Calculated properties

With HSE06 on r2SCAN geometries, we obtain for interstitial Mg at the perfect 60° dislocation in Si (Fd-3m) (Burgers vector 1/2⟨110⟩, line along ⟨110⟩, glide plane (111), core structure: glide set, with a 5/7 ring and its core atoms paired along the line, one defect per 15.4 Å of line) (remark: the same calculation in r2SCAN missed its lab check) a dislocation binding energy for a Fermi level 0.23 eV above the valence band maximum, positive if attractive of 1.03 eV and a dislocation binding energy for a Fermi level 0.73 eV above the valence band maximum, positive if attractive of 1.65 eV.

Calculations on substitutional V on the Si site at the C core of the basal 90° Shockley partial dislocation in silicon carbide (P6<sub>3</sub>mc) (4H polytype, Burgers vector 1/3⟨1-100⟩, line along ⟨11-20⟩, glide plane (0001), core structure: glide set, with the single-period reconstruction, one defect per 12.3 Å of line) with HSE06 on r2SCAN geometries (remark: the same calculation in r2SCAN missed its lab check in Si) yield a dislocation binding energy for a Fermi level 0.51 eV above the valence band maximum, positive if attractive of 1.16 eV and a dislocation binding energy for a Fermi level 2.61 eV above the valence band maximum, positive if attractive of 1.06 eV.

With HSE06 on r2SCAN geometries, we obtain for the In vacancy at the In core of the 90° Shockley partial in InP (F-43m) (Burgers vector 1/6⟨112⟩, line along ⟨110⟩, glide plane (111), core structure: glide set, with the double-period reconstruction, one defect per 16.7 Å of line) (remark: the same calculation in r2SCAN missed its lab check in Si; includes the potential of a charged line, which depends on the cell; a neighbour fills the vacancy at the core or in the bulk) a binding energy to the dislocation in charge state +1 (positive = attractive) of 2.30 eV.

Calculations on Be on Ga's site at the perfect screw dislocation in GaAs (F-43m) (Burgers vector 1/2⟨110⟩, line along ⟨110⟩, core structure: glide set, reconstructed with a double period, one defect per 16.0 Å of line) with r2SCAN (remark: this method missed its lab check in Si) yield a binding energy to the dislocation in charge state -1 (positive = attractive) of 0.08 eV.

Calculations on substitutional O on the As site at the As-core 30° Shockley partial in aluminum arsenide (F-43m) (Burgers vector 1/6⟨112⟩, line along ⟨110⟩, glide plane (111), core structure: glide set, with its core atoms paired along the line, one defect per 16.1 Å of line) with dielectric-dependent r2SCAN hybrid on r2SCAN geometries (remark: the same calculation in r2SCAN missed its lab check in Si; includes the potential of a charged line, which depends on the cell) yield a binding energy to the dislocation (positive = attractive) for a mid-gap Fermi level, charge state -1 at the core and +1 in the bulk of 2.22 eV.

Calculations on W substituting for Ge at the 30° Shockley partial in germanium (Fd-3m) (Burgers vector 1/6⟨112⟩, line along ⟨110⟩, glide plane (111), core structure: glide set, with its core atoms paired along the line, one defect per 16.1 Å of line) with HSE06 on r2SCAN geometries (remark: the same calculation in r2SCAN missed its lab check in Si; an electronic state is unsure) yield a binding energy to the dislocation in charge state 0 (positive = attractive) of 0.28 eV.

Calculations on substitutional C on the Sb site at the Sb-core 30° Shockley partial in gallium antimonide (F-43m) (Burgers vector 1/6⟨112⟩, line along ⟨110⟩, glide plane (111), core structure: glide set, with its core atoms paired along the line, one defect per 17.3 Å of line) with HSE06 on r2SCAN geometries (remark: the same calculation in r2SCAN missed its lab check in Si; includes the potential of a charged line, which depends on the cell; an electronic state is unsure) yield a dislocation binding energy for a Fermi level 0.1 eV above the valence band maximum, positive if attractive of 0.64 eV and a dislocation binding energy for a Fermi level 0.65 eV above the valence band maximum, positive if attractive of 0.64 eV.

Calculations on argon replacing tungsten at the 71-degree mixed (1/2)⟨111⟩ dislocation in tungsten (Im-3m) (Burgers vector b = 1/2⟨111⟩, ξ = ⟨111⟩, glide on (110), linear defect density of 1 per 8.2 Å) with r2SCAN on PBEsol geometries (remark: this method missed its lab check) yield a defect–dislocation binding energy, positive for attraction of 2.77 eV.

Calculations on Y on Al's site at the threading edge (a-type) dislocation in AlN (P63mc) (Burgers vector 1/3⟨11-20⟩, line along [0001], glide plane (1-100), core structure: 4 ring, one defect per 10.0 Å of line) with r2SCAN (remark: this method missed its lab check in Si; the clean core has a lower form, which was corrected for) yield a dislocation binding energy for a Fermi level 0.56 eV above the valence band maximum, positive if attractive of 3.62 eV and a dislocation binding energy for a Fermi level 3.09 eV above the valence band maximum, positive if attractive of 3.62 eV.

Calculations on Mg_Ga at an a-type edge threading dislocation in gallium nitride (P6<sub>3</sub>mc) (Burgers vector 1/3⟨11-20⟩, line along [0001], glide plane (1-100), core structure: 8 ring, one defect per 10.4 Å of line) with dielectric-dependent r2SCAN hybrid on r2SCAN geometries (remark: the same calculation in r2SCAN missed its lab check in Si; the clean core has a lower form, which was corrected for) yield a binding energy to the dislocation in charge state -1 (positive = attractive) of 1.17 eV.

Calculations on Li substituting for Zn at an undissociated screw dislocation in zinc sulfide (F-43m) (Burgers vector 1/2⟨110⟩, line along ⟨110⟩, core structure: shuffle set, in the middle of a six-membered ring, one defect per 15.2 Å of line) with HSE06 on r2SCAN geometries (remark: the same calculation in r2SCAN missed its lab check in Si) yield a dislocation binding energy for a Fermi level 0.13 eV above the valence band maximum, positive if attractive of 0.54 eV and a dislocation binding energy for a Fermi level 3.19 eV above the valence band maximum, positive if attractive of 0.44 eV.